DFT results

Task: estimate the PET-OMAD-S (machine-learned potential) result for half-Heusler FeTiTe.
Answer: compression modulus 199 GPa

Task: estimate the SevenNet-l3i5 (machine-learned potential) result for the Ca-Li-Zr-In compound CaLiZrIn in F4̄3m.
Answer: compression modulus 46 GPa

Task: estimate the hybrid DFT (HSE06) result for Mg3Sc2Rh in P4/mmm.
Answer: compression modulus 53 GPa

Q: What does DFT (PBEsol) give for the Ba-La-Zn compound BaLa₂Zn₃ in P4/mmm?
A: The compression modulus is 41 GPa.

Task: estimate the SevenNet-0 (machine-learned potential) result for Ga₂AlAsO₇ in Cm.
Answer: compression modulus 143 GPa

Q: What does hybrid DFT (HSE06) give for La₃PAs₂ in Immm?
A: The compression modulus is 72 GPa.

Q: What does r2SCAN+D3(BJ) give for ordered AlI₀.₅Br₀.₅ in C2/m?
A: The compression modulus is 14 GPa.

Q: What does SevenNet-l3i5 (machine-learned potential) give for the Ba-Cd-Cu-Zn compound BaCdCu₂Zn in I4̄m2?
A: The compression modulus is 45 GPa.

Q: What does DFT (PBEsol) give for Al₂CuPS₂ in I4̄m2?
A: The compression modulus is 89 GPa.

Q: What does PET-OMat-S (machine-learned potential) give for nickel tantalum oxide (NiTaO₄) in I4̄m2 (remark: doubtful: it relaxed to a cell whose proportions differ from the given one's by over 8%)?
A: The compression modulus is 142 GPa.

Q: What does DFT (PBEsol) give for Y₄Ca₂SO₇ in R3m?
A: The compression modulus is 103 GPa.

Task: estimate the DFT (PBEsol) result for the Ta-Rh-Ni compound TaRhNi₂ in I4/mmm.
Answer: compression modulus 257 GPa

Q: What does DFT (PBEsol) give for ordered PbS₀.₈Se₀.₂ in C2/m?
A: The compression modulus is 59 GPa.

Q: What does DFT (PBEsol) give for Au3Pd2In in P-6m2?
A: The compression modulus is 157 GPa.

Q: What does hybrid DFT (HSE06) give for barium copper germanide (BaCuGe₃) in I4mm?
A: The compression modulus is 63 GPa.

Q: What does PET-MAD-S 1.6 (machine-learned potential) give for AuAt in F4̄3m?
A: The compression modulus is 37 GPa.

Task: estimate the MACE-MPA-0 (machine-learned potential) result for Zr₄AsN₂S in P6̄m2.
Answer: compression modulus 150 GPa

Task: estimate the PET-MAD-S 1.6+D3(BJ) (machine-learned potential) result for AsSeBr in P2₁/m.
Answer: compression modulus 19 GPa

Q: What does HISS give for ordered Mg₀.₅Zn₁.₅OS in C2?
A: The compression modulus is 106 GPa.

Q: What does PET-MAD-S 1.6 (machine-learned potential) give for GaAl₂InBAs₅ in Cm?
A: The compression modulus is 71 GPa.

Task: estimate the DFT (PBEsol) result for cesium platinum hydride (Cs₂PtH₆) in Fm3̄m.
Answer: compression modulus 14 GPa

Q: What does SevenNet-l3i5 (machine-learned potential) give for rubidium hexachlorotellurate in I4/m?
A: The compression modulus is 8 GPa.

Task: estimate the PET-OMat-S (machine-learned potential) result for the Mn-Rh-Al compound MnRh₂Al₃ in P4/mmm.
Answer: compression modulus 151 GPa

Q: What does DFT (PBEsol) give for 3R-CuScO₂?
A: The compression modulus is 148 GPa.